First-principles data

| Crystal | Case | Theory | Remark | Reaction energy from total electronic energies [eV] | Gibbs free energy change at 200 °C for gaseous reactants and products each at 1 bar [eV] | Gibbs free energy change at 300 °C for gaseous reactants and products each at 1 bar [eV] | Gibbs free energy change at 400 °C for gaseous reactants and products each at 1 bar [eV] |
|---|---|---|---|---|---|---|---|
| Mo(CH2CHCH2)4/CH3CH2OH process for Mo, Mo(CH2CHCH2)4(g) + 2 CH3CH2OH(g) → Mo(s) + 4 CH3CHCH2(g) + 2 CH3CHO(g) | - | rev-vdW-DF2 | this method missed its lab check, putting depositions too far uphill | -0.34 | -3.62 | -4.24 | -4.85 |
| reaction Ir(EtCp)(cod)(g) + 81/2 N2O(g) → Ir(s) + 15 CO2(g) + 81/2 N2(g) + 21/2 H2O(g) | cod: 1,5-cyclooctadiene | r2SCAN+rVV10//rev-vdW-DF2 | this method missed its lab check, putting depositions too far uphill | -99.75 | -119.46 | -123.18 | -126.97 |
| reaction RhCp(CO)2(g) + 12 H2O(g) → Rh(s) + 7 CO2(g) + 29/2 H2(g) | - | r2SCAN+rVV10//rev-vdW-DF2 | this method missed its lab check, putting depositions too far uphill | 4.83 | -1.69 | -2.53 | -3.41 |
| reaction Ru(acac)3(g) + 3/2 Si2H6(g) → Ru(s) + 3 SiH3OC(CH3)(CHC(CH3)(O))(g) | acac: acetylacetonate | optB88-vdW//rev-vdW-DF2 | this method missed its lab check, putting depositions too far uphill | -1.62 | -2.07 | -2.17 | -2.27 |
| reaction Sc(MeCp)3(g) + 9/4 [AlH(CH3)2]2(g) → Al3Sc(s) + 3/2 Al(CH3)3(g) + 3 cyclo[C(CH2)CHCHCHCH](g) + 3/2 H2(g) + 9/2 CH4(g) | - | RPBE//rev-vdW-DF2 | this method missed its lab check, putting depositions too far uphill | 2.37 | -2.32 | -3.24 | -4.14 |
| the reaction WCl5(g) + 3/2 Si3H8(g) → WSi2(s) + 5/2 SiCl2(g) + 6 H2(g) | - | RPBE//rev-vdW-DF2 | this method missed its lab check, putting depositions too far uphill | -0.90 | -4.44 | -5.10 | -5.76 |